Computed values

A surface Ta atom (bonded to 5 N, and to N of the adsorbate; level with the adsorbate-free surface's top heavy atom) beside adsorbed atomic N on clean cubic TaN(100) in a distorted geometry (at a coverage of 0.65/nm²) was studied in r²SCAN+rVV10 (remark: the thin slab distorts; the surface is metastable, as it has a lower form; a bond of the surface opens), where its shortest Ta–N bond length equals 2.27 angstrom, its longest Ta–N bond length equals 2.80 angstrom and its d(Ta–N_ads) equals 1.71 angstrom.